Task: estimate the r2SCAN+U result for Li4Ni3Ti3Nb2O16 (space group Cm).
Answer: largest atomic moment 1.67 μB, magnetisation 0.00 T and lead of parallel spins over the best other order -3 meV per magnetic atom

Task: estimate the r2SCAN+U result for Sr2GdCu2TaO8 (space group I4/mcm).
Answer: largest atomic moment 6.88 μB, magnetisation 0.00 T and lead of parallel spins over the best other order -121 meV per magnetic atom

Task: estimate the r²SCAN result for MnIrBr6 (space group C2) (remark: the magnetic order is undecided).
Answer: largest atomic moment 4.15 μB, magnetisation 0.21 T and lead of parallel spins over the best other order 2 meV per magnetic atom

Task: estimate the r²SCAN result for tetragonal intermetallic YZrSn (space group I4/mmm).
Answer: largest atomic moment 0.67 μB, magnetisation 0.22 T, size of the spin polarisation at Fermi level 12 % and lead of parallel spins over the best other order 34 meV per magnetic atom

Q: What does r2SCAN+U give for monoclinic K6Co2O7 (potassium cobalt oxide) (space group P2_1/c)?
A: The largest atomic moment is 2.91 μB, the magnetisation is 0.00 T and the lead of parallel spins over the best other order is -157 meV per magnetic atom.

Q: What does r2SCAN+U give for triclinic Ca2Co3O8 (calcium cobalt oxide) (space group P-1) (remark: the magnetic order is undecided)?
A: The largest atomic moment is 0.91 μB, the magnetisation is 0.08 T and the lead of parallel spins over the best other order is -4 meV per magnetic atom.

Task: estimate the r2SCAN+U result for orthorhombic perovskite YbCrO3.
Answer: largest atomic moment 2.35 μB, magnetisation 0.00 T and lead of parallel spins over the best other order -33 meV per magnetic atom
In the lab, it shows an ordered moment of 2.8 μB (orthorhombic perovskite, for Cr, neutron diffraction).

Task: estimate the r2SCAN+rVV10 result for hexagonal Y10Sn3Te3 (yttrium tin telluride) (space group P-62m).
Answer: largest atomic moment 0.29 μB, magnetisation 0.08 T, size of the spin polarisation at Fermi level 6 % and lead of parallel spins over the best other order 7 meV per magnetic atom

Task: estimate the r²SCAN result for orthorhombic CuPdO2 (copper palladium oxide) (space group Pmmm).
Answer: largest atomic moment 0.51 μB, magnetisation 0.00 T, size of the spin polarisation at Fermi level 0.00 % and lead of parallel spins over the best other order -32 meV per magnetic atom

Task: estimate the r²SCAN result for rhombohedral Gd2PtAl6Si4 (gadolinium platinum aluminum silicide) (space group R-3m) (remark: the magnetic order is undecided).
Answer: largest atomic moment 7.06 μB, magnetisation 0.65 T, size of the spin polarisation at Fermi level 7 % and lead of parallel spins over the best other order 1 meV per magnetic atom

Q: What does r2SCAN+rVV10 give for orthorhombic CaNi4O6 (calcium nickel oxide) (space group Cmcm)?
A: The largest atomic moment is 1.57 μB, the magnetisation is 0.00 T, the size of the spin polarisation at Fermi level is 0.00 % and the lead of parallel spins over the best other order is -27 meV per magnetic atom.

Task: estimate the r²SCAN result for hexagonal intermetallic NiRh3 (space group P6_3/mmc).
Answer: largest atomic moment 1.07 μB, magnetisation 0.70 T, size of the spin polarisation at Fermi level 26 % and lead of parallel spins over the best other order 55 meV per magnetic atom

Task: estimate the r²SCAN result for trigonal Fe10Al6B (iron aluminum boride) (space group P-31m).
Answer: largest atomic moment 2.54 μB, magnetisation 1.30 T, size of the spin polarisation at Fermi level 49 % and lead of parallel spins over the best other order 106 meV per magnetic atom

Task: estimate the r2SCAN+rVV10 result for tetragonal intermetallic V3Mn2Ru (space group P4/mmm).
Answer: largest atomic moment 2.71 μB, magnetisation 0.01 T and size of the spin polarisation at Fermi level 6 %

Q: What does r²SCAN give for trigonal intermetallic CrCo6Ga5 (space group P-3m1)?
A: The largest atomic moment is 2.07 μB, the magnetisation is 0.00 T, the size of the spin polarisation at Fermi level is 0.00 % and the lead of parallel spins over the best other order is -5 meV per magnetic atom.

Q: What does r²SCAN give for Fe6Ga5 (space group C2/m)?
A: The largest atomic moment is 2.74 μB, the magnetisation is 1.20 T, the size of the spin polarisation at Fermi level is 42 % and the lead of parallel spins over the best other order is 83 meV per magnetic atom.